F₉Hg₂MgRb₃ in P3̄m1 by r2SCAN → number of 4p electrons per rubidium atom in filled states 6.0, occupied Rb 4p band centre relative to the VBM -8.30 eV, number of 5d electrons per mercury atom in filled states 9.9, occupied Hg 5d band centre relative to the VBM -3.99 eV, number of 2p electrons per fluorine atom in filled states 5.8, occupied F 2p band centre relative to the VBM -2.35 eV
InPd₂Zn in Fm3̄m by r2SCAN → number of 5p electrons per indium atom in filled states 2.5, In 5p-band center vs. E_F (occupied states) -3.64 eV
IrRuSi₂ in Cm by r2SCAN → number of 4d electrons per ruthenium atom in filled states 7.5, Ru 4d-band center vs. E_F (occupied states) -3.00 eV, number of 5d electrons per iridium atom in filled states 8.1, Ir 5d-band center vs. E_F (occupied states) -3.96 eV, number of 3p electrons per silicon atom in filled states 2.6, Si 3p-band center vs. E_F (occupied states) -5.24 eV
hexagonal CsMnF3 in P63/mmc by r²SCAN+U → number of 5p electrons per cesium atom in filled states 6.0, occupied Cs 5p band centre relative to the VBM -6.69 eV, number of 3d electrons per manganese atom in filled states 5.1, occupied Mn 3d band centre relative to the VBM -1.62 eV, number of 2p electrons per fluorine atom in filled states 5.8, occupied F 2p band centre relative to the VBM -3.62 eV